Computed values

1. (141)-oriented AlAs2Na3 surface (space group Ibam, orthorhombic): r2SCAN+rVV10 surface energy per unit area 0.56 J m-2
2. thallium antimonide (TlSb) (space group C2/m, monoclinic), (100) surface plane: r2SCAN surface energy per unit area 0.13 J m-2
3. (110)-oriented Al4C4Th surface (space group I4/m, tetragonal): r2SCAN surface energy per unit area 1.76 J m-2
4. (11-20)-oriented CuGaMn surface (space group P63/mmc, hexagonal): r2SCAN surface energy per unit area 1.51 J m-2
5. Co4Ga3Ge (space group R3), (2-1-13) surface: r2SCAN surface energy per unit area 1.63 J m-2
6. cadmium silicon diphosphide (CdSiP2) (space group I-42d, tetragonal), (102) surface plane: r2SCAN surface energy per unit area 0.83 J m-2
7. titanium trisulphide (TiS3) (space group P21/m, monoclinic), (10-2) surface plane: r2SCAN+D4 surface energy per unit area 0.31 J m-2
8. Cu4Au3Al2 (space group P-1), (210) surface: r2SCAN surface energy per unit area 1.14 J m-2
9. (100)-oriented LiSrTl4 surface (space group Cmcm, orthorhombic): r2SCAN surface energy per unit area 0.52 J m-2
10. (112)-oriented Cd5Na7 surface (space group C2/m, monoclinic): r2SCAN+rVV10 surface energy per unit area 0.46 J m-2
11. (0001)-oriented C2Nb2Ti surface (space group R-3m, rhombohedral): r2SCAN surface energy per unit area 2.68 J m-2
12. (201)-oriented Ba3Sn2 surface (space group P4/mbm, tetragonal): r2SCAN+rVV10 surface energy per unit area 0.57 J m-2
13. Fe8Si (space group C2/m), (100) surface: r2SCAN surface energy per unit area 2.40 J m-2
14. (001)-oriented Ho4MgS7 surface (space group C2/m, monoclinic): r2SCAN+rVV10 surface energy per unit area 0.80 J m-2
15. Cu2ZnSiTe2S2 (space group C2), (13-1) surface: r2SCAN+rVV10 surface energy per unit area 0.57 J m-2
16. Nb2Mn3Ir (space group P63/mmc), (0001) surface: r2SCAN surface energy per unit area 2.51 J m-2